{"formula": "intermetallic Y2MgNi2", "sg": "P4/mbm", "xc": "r2SCAN, for the best-conducting or the mean polarisation", "Epl of the lowest plasmon mode (best-conducting or average polarization) [eV]": 12.54}
{"formula": "intermetallic Mg2PbBi2", "sg": "P-3m1", "xc": "r2SCAN+rVV10", "net magnetization [Bohr magnetons per atom]": 0.0}